We ran r2SCAN on MgBe₅P₄ (R3m) and found that its mean atomic volume is 14 Å³ per atom. We ran PBE on LiMnPdSn (F4̄3m) and found that its ΔHf is -0.3 eV atom⁻¹. We ran r2SCAN on Ir₃As₂P₄ (P2₁/c) and found that its magnetization M is 0.0 μ_B/atom. When VIBr (Pna2₁) is calculated with r2SCAN, the mean atomic volume is 28 Å³ per atom. We ran r2SCAN+U+rVV10 on MnInBr₃ (Pnma) and found that its ΔHf is -1.1 eV atom⁻¹. We ran r2SCAN on MnPt5P (P4/mmm) and found that its ΔHf is -0.5 eV atom⁻¹. We ran PBE on Eu₂AlF₇ (P1̄) and found that its maximum on-site magnetic moment is 6.73 μB, its magnetization is 1.10 T and its min(E_non-FM) − EFM is 0.0 meV per magnetic atom. When HfMnSi (Pnma) is calculated with r2SCAN, the μ_0M (r2SCAN) is 0.00 T. When Cs₂SnF₆ (P3̄m1) is calculated with r2SCAN, the mean atomic volume is 19 Å³ per atom. When Lu₂Co₃Al (R3̄m) is calculated with r2SCAN (remark: the magnetic order is undecided), the magnetization M is 0.6 μ_B/atom. When BaMn₂O₄ (P2₁/m) is calculated with r2SCAN+U+rVV10, the magnetization M is 0.0 μ_B/atom. We ran PBEsol on SmHg₂Ga₂ (I4/mmm) and found that its mass density is 10.95 g/cm^3 and its N(EF) is 0.24 per eV per atom. When CsGaH2 (Cmcm) is calculated with r2SCAN, the mass density is 3.77 g/cm^3, the energy relative to the most stable decomposition products is 18 meV/atom and the atomisation energy per atom is 2.36 eV atom⁻¹. We ran HSE06 on C3O2 (Cmc21) and found that its calculated direct band gap is 2.19 eV. Experiment gives TlBr (CsCl type, Pm-3m) a cohesive energy of 111.5 kcal/mol, or 2.418 eV per atom. Experiment gives TlBr (Pm-3m) a density of 7.5 g/cm³ (298 K). When TlBr (Cmcm) is calculated with r2SCAN+rVV10, the mass density is 7.22 g/cm^3, the energy relative to the most stable decomposition products is 9 meV/atom and the atomisation energy per atom is 2.86 eV atom⁻¹. We ran r2SCAN on Ti₂Ge₃O₁₀ (Pmn2₁) and found that its magnetization M is 0.0 μ_B/atom.